ordered Mg0.25Cd0.5Zn0.25S (P3m1, no. 156), iron incorporated on the zinc sublattice, 1 in 4 | optB88-vdW | largest spin moment on one atom 3.346 μB
TiPS3 (R-3, no. 148), 2D form, 3 layers | PBE+D3(BJ) (remark: doubtful) | largest spin moment on one atom 0.478 μB
Cr2AsPS8, sheet | LAK | largest spin moment on one atom 2.989 μB
orthorhombic CrB (001), 10.1 Å film | DFT (PBEsol) (remark: doubtful: differences from other cells or methods may come from unequal k-meshes, smearings or other settings) | largest spin moment on one atom 1.013 μB